Formula	Symmetry	Case	Method	Remark	Result
an NbOI2-type monolayer of NbOCl2	-	at +2% strain along the metal-oxygen chain axis with the other axis held, in a form with the cell's two metals shifted opposite ways, on the polar form's lattice	DFT-r2SCAN	not checked against measurements	energy relative to the polar phase 18.25 meV per 8-atom cell
Ti2N	P42/mnm	interstitial C diffusion, at rest C takes a site of N and pushes that atom out, in the fastest direction, along [001], under 1 bar each of CH4 and H2, as if the solution stayed dilute and no compound formed	RPBE + harmonic transition-state theory on rescaled r2SCAN geometries and vibrations	not checked against measurements; the lowest interstitial has a host atom off its site, which may take a high barrier to reach; in the undisturbed crystal it would dissolve less, bind to vacancies much more strongly and perhaps move faster; reaching this path from the most stable site may cost more	log10 permeability in atoms/(m·s) at 100 °C 7.4
gas-phase reaction BH3(SMe2) → BH3 + Me2S	-	-	ωB97M-V//PBE0-D3(BJ)	this method missed its lab check	ΔH_diss(298 K) of the bond 107.7 kJ mol⁻¹; reaction free energy at 298 K and 1 bar 65 kJ mol⁻¹; reaction free energy at 500 K and 1 bar 36 kJ mol⁻¹; reaction free energy at 700 K and 1 bar 8 kJ mol⁻¹
SrZrO3 perovskite	-	(110) film at -2% biaxial strain, space group Pnma, pseudocubic axes a ≤ b, single domain at 0 K and fixed strain	r2SCAN+rVV10 with PBEsol's Born charges and ε∞	not checked against measurements	mean static dielectric constant ε0 29.4; static k value in the film thickness direction 34.2; static εr (E ∥ a) 31.0; zero-frequency dielectric constant for E ∥ b 31.0; static relative permittivity along the c axis 26.1
Co	P63/mmc	Ge_Co at the prismatic ⟨a⟩ edge dislocation, Burgers vector 1/3⟨11-20⟩, line along [0001], glide plane (1-100), one defect per 8.2 Å of line	RPBE	-	nearest-neighbor distance of Ge in the bulk 2.54 Å; Löwdin charge of Ge in the bulk -0.81 e; Hirshfeld magnetic moment of Ge in the bulk 0.10 Bohr magnetons
Ag	Fm-3m	free-standing (111) nanofilm (thickness 0.95 nm), 4 atomic layers, 300 K, current along [1-21]	RPBE on rescaled r2SCAN geometries	not checked against measurements	Sharvin conductance per unit width 10.7 G₀/nm; conductance per unit cross-section in the ballistic limit 0.852 ×10¹⁵ S/m²; bulk-normalized ballistic conductance per area 1.03; relative conductivity σ/σ_bulk (constant-τ approximation, same τ for both) 1.00
bare Ir(111)	-	Si atom (in Cl3Si; bonded to 3 Cl, and to Ir of the surface) of reacted SiCl4 (split into Cl3Si (on Ir) and Cl (on Ir)), coverage 0.98 per nm²	RPBE ΔSCF on r2SCAN+rVV10 geometries	its lab check passed, but had no case like this; other products may be lower	Si 2p3/2 XPS peak position on a Fermi-referenced binding-energy scale calibrated with one measured line 101.31 eV
clean MgO(100) surface	-	surface Mg atom (bonded to 5 O, and to Cl of the adsorbate; 0.2 Å above the adsorbate-free surface's top heavy atom) beside reacted HCl (split into Cl (on Mg) and H (on O)), coverage 0.71 per nm²	HSE06 ΔSCF on r2SCAN+rVV10 geometries	its lab check passed, but had no case like this; its calibration, in a metal, may not carry over; other products may be lower	binding energy Eb of the magnesium 2p3/2 level with respect to the vacuum level of the surface without adsorbates (calibrated to one measured line) 53.89 eV
gas-phase reaction TaMe2 → TaMe + Me	-	-	PBE0-D3(BJ)	a ground state's spin is unsure	d(Ta-C) to the leaving ligand in the reactant 2.078 Å; total WMBO to the leaving ligand 1.01; relaxed bond force constant k_relaxed for the bond that dissociates 188 N/m; Bader charge of the leaving ligand in the reactant -0.50 e; De to unrelaxed fragments 356 kJ mol⁻¹
gas-phase ligand exchange TiCpCl3 + Al(CH3)3 → Ti(CH3)CpCl2 + Al(CH3)2Cl	-	-	transition-state theory with Eckart tunneling on PW6B95-D3(BJ)//ωB97X-D3(BJ)	not checked against measurements; overstated, as the saddle lies below the reactants	log10 k_HPL at 100 °C (k in cm³/molecule/s) -16.5; log10 k_HPL at 200 °C (k in cm³/molecule/s) -16.5; log10 k_HPL at 300 °C (k in cm³/molecule/s) -16.5; log10 k_HPL at 400 °C (k in cm³/molecule/s) -16.5
threefold-coordinated Si atom with one dangling bond and three Si neighbours, near the interface between HfSiO4 and Si(001)	-	0.6 Å into the Si from interface 2, the lower (001) face of Si against HfSiO4	TASK	one site in one model; the same calculation in HSE06 failed its lab check	effective U for charge state 0 0.85 eV
splitting of surface-bound WO into adsorbed tungsten and oxygen atoms on W(110)	-	-	r2SCAN+rVV10//rev-vdW-DF2	this method puts whole depositions too far uphill	ΔEr (each adsorbed species calculated separately) -0.68 eV